Simulation summary

Fe8Ni [C2/m], (62-1)-oriented surface; r2SCAN meta-GGA; surface energy: 2.58 J/m2
MgGa2SiN4 [Pmn21], (010) surface; r2SCAN meta-GGA; surface energy: 1.88 J/m2
Zr5Ge4 [P4_12_12], (101)-oriented surface; r2SCAN meta-GGA; surface energy: 1.66 J/m2
Cu15Al4Ge [P4/mmm], (113)-oriented surface; r2SCAN meta-GGA; surface energy: 1.54 J/m2
tetragonal Ta5Si3, (001)-oriented surface; r2SCAN meta-GGA; surface energy: 2.36 J/m2
HfGe2O6 [Pbcn], (310)-oriented surface; r2SCAN meta-GGA; surface energy: 1.42 J/m2
KSrBiHfO6 [F-43m], (311)-oriented surface; r2SCAN meta-GGA (remark: may be polar); surface energy: 1.16 J/m2
Li2HgSiSe4 [I-42m], (103) surface; r2SCAN meta-GGA; surface energy: 0.37 J/m2